Crystal	System	Method	Remark	Result
regular Si-Si bond + S near the SiO2/Si(001) interface (model 2)	1.9 Å from interface 1 on the Si side	HSE06	one site in one model	total spin magnetic moment (q = +2) 0.00 μ_B; distance from the S atom to its nearest bonded neighbor, Si, in the +2 charge state 2.137 angstrom; partial charge of the sulfur atom from intrinsic atomic orbitals, charge state +2 -0.23 e
interstitial H near the interface of HfO2/SiO2 on Si(001)	1.6 Å into the amorphous SiO2 from interface 1, the upper (001) face of Si against SiO2, bonded to 1 Si at charge +1, bonded to 1 Si at charge -1	HSE06	one site in one model	total spin magnetic moment (q = -1) 0.00 μ_B; distance from the H atom to its nearest bonded neighbor, Si, in the -1 charge state 1.464 angstrom; partial charge of the hydrogen atom from intrinsic atomic orbitals, charge state -1 -0.18 e
O vacancy near the interface of amorphous HfO2 on monolayer WSe2	distance to interface 2 = 4.2 Å, in a-HfO2, Hf coordination number 3	HSE06+D3(BJ)	one site in one model	total spin magnetic moment (q = +2) 0.00 μ_B; smallest Hf-Hf interatomic distance across the vacant site (charge state +2) 3.57 angstrom
a C dangling bond (backed by three Si) with added OH near the interface of SiO2 on the polar faces of 4H-SiC	0.9 Å into the 4H-SiC from interface 2, the C face, (000-1), of 4H-SiC against SiO2	HSE06	one site in one model	total spin magnetic moment (q = 0) 0.00 μ_B